Cu5Zn4Te3O18 [C2/c] was studied in r2SCAN (remark: the magnetic order is undecided), where its highest magnetic moment on any atom equals 0.69 μ_B, its volume magnetization μ_0M equals 0.00 T and its energy of the lowest non-ferromagnetic order relative to the ferromagnetic state equals -3 meV per magnetic atom.

Within r²SCAN+U, Ni8Rh15TiO32 [Cm, no. 8] (remark: the magnetic order is undecided) is found to have a highest magnetic moment on any atom of 1.64 μ_B, a volume magnetization μ_0M of 0.21 T and an energy of the lowest non-ferromagnetic order relative to the ferromagnetic state of -12 meV per magnetic atom.

Ag8Hg16In7IrSe32 [P1] was studied in r²SCAN+rVV10, where its highest magnetic moment on any atom equals 0.73 μ_B, its volume magnetization μ_0M equals 0.00 T, its absolute DOS spin polarization at E_F equals 0.00 % and its energy of the lowest non-ferromagnetic order relative to the ferromagnetic state equals -9 meV per magnetic atom.

Within r2SCAN, MgNi4O6 [Cmcm, no. 63] is found to have a highest magnetic moment on any atom of 1.59 μ_B, a volume magnetization μ_0M of 0.00 T, an absolute DOS spin polarization at E_F of 0.00 % and an energy of the lowest non-ferromagnetic order relative to the ferromagnetic state of -42 meV per magnetic atom.

Within r2SCAN, MnFeGa [P6_3/mmc, no. 194] is found to have a highest magnetic moment on any atom of 3.50 μ_B, a volume magnetization μ_0M of 1.74 T, an absolute DOS spin polarization at E_F of 70 % and an energy of the lowest non-ferromagnetic order relative to the ferromagnetic state of 29 meV per magnetic atom.

Within r²SCAN+rVV10, Ir2VTe2 [Pbam] is found to have a highest magnetic moment on any atom of 1.32 μ_B, a volume magnetization μ_0M of 0.00 T, an absolute DOS spin polarization at E_F of 0.00 % and an energy of the lowest non-ferromagnetic order relative to the ferromagnetic state of -20 meV per magnetic atom.

Sc17WMo3O36 [P1, no. 1] was studied in r2SCAN (remark: the magnetic order is undecided), where its highest magnetic moment on any atom equals 0.50 μ_B, its volume magnetization μ_0M equals 0.05 T and its energy of the lowest non-ferromagnetic order relative to the ferromagnetic state equals 0.0 meV per magnetic atom.

UMgPd6 [P4/mmm, no. 123] was studied in r2SCAN, where its highest magnetic moment on any atom equals 1.69 μ_B, its volume magnetization μ_0M equals 0.00 T, its absolute DOS spin polarization at E_F equals 0.00 % and its energy of the lowest non-ferromagnetic order relative to the ferromagnetic state equals -11 meV per magnetic atom.